First-principles data

Crystal & Space group & System & Functional & Result & observed \\
\hline
Ge3Si2C & P3m1 & Al substituting for Si (next to 4 Ge), 1 in 8 & LAK & D(E) averaged from about 0.4 eV below to about 0.4 eV above EF 0.117 states/eV per atom & - \\
rhombohedral Si₂CGe & R3m, #160 & (11-20) surface, 6.7 Å thick & DFT (PBE) & electron work function 4.48 eV & - \\
2H-tin(IV) sulfide & P-3m1, #164 & free-standing 2D crystal, layer count 2 & MACE-MPA-0+D3(BJ) (machine-learned potential) & energy of cleavage 0.33 J/m² & - \\
Al & Fm-3m & - & DFT (PBE) & calculated band gap 0.00 eV & band gap = 0 eV (a metal, no gap) \\